Simulation summary

| compound | system | method | remark | isotropic ¹¹B hyperfine coupling constant [MHz] | ¹¹B anisotropic hyperfine constant b (A∥ = a + 2b) [MHz] |
|---|---|---|---|---|---|
| cubic BN | Cr substitutional on B, charge +1, spin 1, about Td symmetry, nucleus: B with 4 N at 1.55 to 1.57 Å, 4.44 Å from the atom with the most spin, mean of 12 alike | HSE06 | in a test radical the isotropic part was over 25% off the all-electron value | 0.16 | 0.28 |